| compound | system | theory | remark | result |
|---|---|---|---|---|
| bare Ru(0001) | S atom (in OS; bonded to O, and to 2 Ru of the surface) of reacted SOCl2 (split into OS (on Ru) and 2 × Cl (on Ru)), coverage 0.99 per nm² | PBEsol ΔSCF on r2SCAN+rVV10 geometries | other products may be lower | BE(S 2p3/2) relative to the Fermi edge with single-line experimental calibration 162.91 eV |
| hydroxyl-covered anatase TiO2(001) with a terminal OH density of 4.7 × 10¹⁴ cm⁻² | S atom (in C2H5S; bonded to C, and to Ti of the surface; accepting an H bond from O) of the adsorbed product of the step OH* + EtSH → SEt* + H2O, adsorption density 0.78 nm⁻² | PBEsol ΔSCF on r2SCAN+rVV10 geometries | its lab check passed, but had no case like this; the real surface's full reconstruction is left out; the product may have lower forms | S 2p3/2 XPS binding energy referred to the vacuum level of the surface before adsorption and calibrated to a single measured peak 167.14 eV |
| bare Si(100), with buckled dimers (p(2×2)) | S atom (in SH; bonded to H, and to Si of the surface) of reacted H2S (split into SH (on Si) and H (on Si)), coverage 0.85 per nm² | r2SCAN ΔSCF on r2SCAN+rVV10 geometries | its lab check passed, but had no case like this; other products may be lower | S 2p3/2 XPS binding energy referred to the vacuum level of the surface before adsorption and calibrated to a single measured peak 167.16 eV |
| half-monolayer (2×1) phase of O in triply coordinated sites on Mo(110) | S atom (bonded to 2 H, and to Mo of the surface) of intact adsorbed H2S, adsorption density 0.89 nm⁻² | PBEsol ΔSCF on r2SCAN+rVV10 geometries | at best metastable, as a reacted form is lower | BE(S 2p3/2) relative to the Fermi edge with single-line experimental calibration 164.04 eV |
| bare, unpassivated (100) TiN | S atom (in CH3O2S; bonded to 2 O and C) of reacted MeSO3H (split into CH3O2S (on Ti) and OH (on Ti)), adsorption density 0.86 nm⁻² | RPBE ΔSCF on r2SCAN+rVV10 geometries | its lab check passed, but had no case like this; other products may be lower | BE(S 2p3/2) relative to the Fermi edge with single-line experimental calibration 166.80 eV |
| zinc-blende ZnS(110), with one H2S for each top Zn, a third of them split into SH and H | surface S atom (bonded to 4 Zn; 3.8 Å below the surface's top heavy atom) | PBEsol ΔSCF on r2SCAN+rVV10 geometries | its lab check passed, but had no case like this; the surface is metastable, as it has a lower form | S 2p3/2 CEBE (vs. vacuum, calibrated to one measured line) 166.58 eV; XPS chemical shift of S 2p3/2 from the substrate component 0.11 eV |
| bare cubic TaN(100), distorted | S atom (in F2S; bonded to 2 F, and to Ta of the surface) of reacted SF6 (split into F2S (on Ta) and 4 × F (on Ta)), coverage 0.65 per nm² | r2SCAN ΔSCF on r2SCAN+rVV10 geometries | its lab check passed, but had no case like this; the thin slab distorts; the surface is metastable, as it has a lower form; the slab is probably too thin, so it may be 0.4 eV off; other products may be lower | BE(S 2p3/2) relative to the Fermi edge with single-line experimental calibration 165.45 eV |
| bare, unpassivated (110) RuAl | S atom (in CH3S; bonded to C, and to 2 Ru of the surface) of reacted MeSH (split into CH3S (on Ru) and H (on Ru)), adsorption density 1.00 nm⁻² | RPBE ΔSCF on r2SCAN+rVV10 geometries | its lab check passed, but had no case like this; other products may be lower | BE(S 2p3/2) relative to the Fermi edge with single-line experimental calibration 162.37 eV |
| Cu(111) (clean surface) | S atom (in OS; bonded to O, and to 2 Cu of the surface) of reacted SOCl2 (split into OS (on Cu) and 2 × Cl (on Cu)), adsorption density 1.14 nm⁻² | RPBE ΔSCF on r2SCAN+rVV10 geometries | other products may be lower | BE(S 2p3/2) relative to the Fermi edge with single-line experimental calibration 162.29 eV |
| (-111)-oriented monoclinic HfO2 after surface hydroxylation (2.3 × 10¹⁴ terminal and 2.3 × 10¹⁴ bridging OH groups/cm²) | S atom (bonded to H and C, and to Hf of the surface; donating an H bond to O) of intact adsorbed MeSH, adsorption density 0.76 nm⁻² | r2SCAN ΔSCF on r2SCAN+rVV10 geometries | its lab check passed, but had no case like this | S 2p3/2 XPS binding energy referred to the vacuum level of the surface before adsorption and calibrated to a single measured peak 168.41 eV |
| hydroxylated α-cristobalite SiO2(101) (single silanols, 4.9 OH/nm²) | S atom (in a molecule with no bond to the surface; bonded to H and C; accepting an H bond from O) of intact adsorbed HexSH, adsorption density 0.61 nm⁻² | r2SCAN ΔSCF on r2SCAN+rVV10 geometries | its lab check passed, but had no case like this | S 2p3/2 XPS binding energy referred to the vacuum level of the surface before adsorption and calibrated to a single measured peak 168.79 eV |
| clean C54 TiSi2(001) surface | S atom (in SH; bonded to H, and to Si and Ti of the surface) of reacted H2S (split into SH (on Si and Ti) and H (on Si and Ti)), adsorption density 0.64 nm⁻² | RPBE ΔSCF on r2SCAN+rVV10 geometries | its lab check passed, but had no case like this; the thin slab distorts; the surface is metastable, as it has a lower form; other products may be lower | BE(S 2p3/2) relative to the Fermi edge with single-line experimental calibration 162.51 eV |
| hydroxylated bixbyite Y2O3(111) surface with 3.1 bridging OH groups per nm² | S atom (in C2H5S; bonded to C, and to 3 Y of the surface) of the adsorbed product of the step OH* + EtSH → SEt* + H2O, adsorption density 0.52 nm⁻² | PBEsol ΔSCF on r2SCAN+rVV10 geometries | its lab check passed, but had no case like this; the product may have lower forms | S 2p3/2 XPS binding energy referred to the vacuum level of the surface before adsorption and calibrated to a single measured peak 165.81 eV |